DFT results

SOGGA11 predicts that V_S[0] (site 6 of 8) in ordered ZrW0.5Mo0.5S4 (space group Pm, No. 6) (pure-element reservoirs, 24-atom supercell) (remark: doubtful: it includes the strain energy of another functional's geometry) has a formation energy of 1.31 eV. DFT-PBEsol predicts that V_In[0] (site 5 of 7) in ordered In0.875Ga0.125As0.125Sb0.875 (space group P1, No. 1) (pure-element reservoirs, 48-atom supercell) has a formation energy of 2.73 eV. r2SCAN+SOC gives Sr_In[0] (site 1 of 3) in Ag3In4SnSr2 (space group P-4m2, No. 115) (pure-element reservoirs, 30-atom supercell) (remark: doubtful: it includes the strain energy of another functional's geometry) a formation energy of 0.79 eV. SevenNet-l3i5 (machine-learned potential) predicts that V_Ga[0] (next to 3 Se and 1 Te) in Cu3Ga3Se2Te4 (space group Cc, No. 9) (pure-element reservoirs, 24-atom supercell) has a formation energy of 2.06 eV. hybrid DFT (HSE06) gives a neutral Si vacancy in TiPtSi (space group P63mc) (36-atom cell, from the pure elements) (remark: doubtful: it includes the strain energy of another functional's geometry) a formation energy of 3.31 eV. MACE-MPA-0 (machine-learned potential) predicts that V_Al[0] (site 2 of 6) in Al6Pt2TaTi3 (space group Imm2, No. 44) (pure-element reservoirs, 24-atom supercell) has a formation energy of 1.97 eV. rVV10 predicts that a neutral Se vacancy (site 2 of 3) in WSe6ICl6 (space group P-1) (28-atom cell, from the pure elements) has a formation energy of 0.40 eV. DFT-PBEsol gives V_Sn[0] in Rh2SnY5 (space group Fmmm, No. 69) (pure-element reservoirs, 32-atom supercell) a formation energy of 2.65 eV.